DFT results

Q: What does HISS give for interstitial H near the interface of Si2N2O on Si(001) (0.1 Å into the amorphous Si2N2O from interface 2, bonded to 1 N at charge +1, bonded to 1 Si at charge -1) (remark: one site in one model; its depth differs with its charge; the same calculation in HSE06 missed its lab check)?
A: The effective correlation energy U (charge 0) is -0.97 eV.

Q: What does DFT-r2SCAN give for interstitial O near the interface of SiO2 on 4H-SiC(1-100) (0.1 Å into the amorphous SiO2 from interface 2, bonded to 3 Si at charge +2, bonded to 2 Si at charge -2) (remark: one site in one model; includes a wider rearrangement of the stack; the defect moves or rebonds away from this site; its depth differs with its charge; the same calculation in HSE06 missed its lab check)?
A: The effective correlation energy U (charge +1) is 0.67 eV.

Q: What does TASK give for interstitial H near the interface of SiO2 on the polar faces of GaN (4.8 Å into the GaN from interface 2, the N face, (000-1), of GaN against SiO2, bonded to 1 N at charge +1, bonded to 3 Ga at charge -1) (remark: one site in one model; the same calculation in HSE06 missed its lab check)?
A: The effective correlation energy U (charge 0) is -2.01 eV.

Task: estimate the DFT-r2SCAN result for an interstitial O₂ molecule in a-InGaZnO of composition In:Ga:Zn = 1:1:2 (at a site beside a void where it rests at charge 0 as a triplet O2 molecule, with O bonded to Zn at 2.38 Å, Zn at 2.41 Å, and O bonded to no metal) (remark: a learned potential made the glass; not checked against measurements, and a related check on crystals missed; one site in one model).
Answer: effective correlation energy U -0.16 eV

Task: estimate the DFT-r2SCAN result for a near-interface H interstitial at Si₃N₄ on GaN(11̄00) (0.0 Å into GaN from interface 2, bonded to 1 N in charge state +1 and to 1 Si in charge state -1) (remark: one site in one model; the defect moves or rebonds away from this site; the H stays a proton, with its electrons on the stack's own atoms; its depth differs with its charge; the same calculation in HSE06 missed its lab check).
Answer: effective correlation energy U (charge 0) -1.29 eV

Q: What does TASK give for an O vacancy near the interface of orthorhombic HfO2(100) on amorphous SiO2 (4.6 Å into the amorphous SiO2 from interface 2, at a site bonded to 2 Si) (remark: one site in one model; not converged with the cell's size; the same calculation in HSE06 missed its lab check)?
A: The effective correlation energy U (charge +1) is -3.63 eV.

Task: estimate the TASK result for oxygen interstitial close to the amorphous Al₂O₃/amorphous InGa₃Zn₂O₈ interface (within amorphous InGa₃Zn₂O₈, 0.2 Å off interface 1, attached to 1 O in charge state q = +2, to 2 Ga and 2 Zn in charge state q = -2) (remark: one site in one model; the defect moves or rebonds away from this site; its depth differs with its charge; the same calculation in HSE06 missed its lab check).
Answer: effective correlation energy U (charge -1) 0.46 eV

Q: What does TASK give for interstitial Fe near the interface of SiO2 on Si(001) (model 2) (1.5 Å into the Si from interface 1, bonded to 4 O at charge +2, bonded to 6 Si at charge -2) (remark: one site in one model; includes a wider rearrangement of the stack; the defect moves or rebonds away from this site; a charge may be bound only by the small cell)?
A: The effective correlation energy U (charge 0) is 1.35 eV.

Q: What does DFT-r2SCAN give for HfO₂/GaN(0001) interface with a nearby oxygen vacancy (a-HfO₂/GaN(0001̄) N-face, interface 2, 1.9 Å into the a-HfO₂, site bonded to 2 Hf) (remark: one site in one model; the same calculation in HSE06 missed its lab check)?
A: The effective correlation energy U (charge 0) is 0.01 eV and the effective correlation energy U (charge -1) is 0.45 eV.

Task: estimate the HISS result for interstitial H near the interface of HfO₂/SiO₂ on Si(110) (0.6 Å into Si, measured from interface 1, the upper (110) Si face in contact with SiO₂, 1 Si bonds (q = +1), 1 Si bonds (q = -1)) (remark: one site in one model; its depth differs with its charge; the same calculation in HSE06 missed its lab check).
Answer: effective correlation energy U (charge 0) -0.76 eV

Q: What does DFT-HSE06 give for near-interface Ga vacancy in a pseudomorphic In₀.₅Ga₀.₅As/InP(001) heterostructure (d = 8.1 Å from interface 1 into In₀.₅Ga₀.₅As, NN: 4 As) (remark: one site in one model; the defect moves or rebonds away from this site; not converged with the cell's size; a broken-symmetry spin state; this method missed its lab check)?
A: The effective correlation energy U (charge 0) is -0.36 eV.

Task: estimate the HISS result for indium on the hafnium site near the interface of a-HfO₂ on a-InGa₃Zn₂O₈ (a-HfO₂ side, 0.6 Å from interface 2, site with 6 O nearest neighbors) (remark: one site in one model; includes a wider rearrangement of the stack; involves a charge at which the stack's own anions bond to each other; not converged with the cell's size; the same calculation in HSE06 missed its lab check).
Answer: effective correlation energy U (charge 0) -1.59 eV

Q: What does TASK give for a near-interface H interstitial at Al₂SiO₅ on GaN(0001) (N-face (0001̄) GaN/amorphous Al₂SiO₅ interface 2, 2.8 Å on the a-Al₂SiO₅ side, bonded to 1 O in charge state +1, to 1 Al in charge state -1) (remark: one site in one model; its depth differs with its charge; the same calculation in HSE06 missed its lab check)?
A: The effective correlation energy U (charge 0) is -3.88 eV.

Q: What does TASK give for near-interface H interstitial in the o-Hf₀.₅Zr₀.₅O₂(100)/a-Al₂O₃ stack (within amorphous Al₂O₃, 1.4 Å off interface 1, attached to 1 O in charge state q = +1, to 1 Hf and 1 Zr in charge state q = -1) (remark: one site in one model; the H stays a proton, with its electrons on the stack's own atoms; its depth differs with its charge; the same calculation in HSE06 missed its lab check)?
A: The effective correlation energy U (charge 0) is -2.52 eV.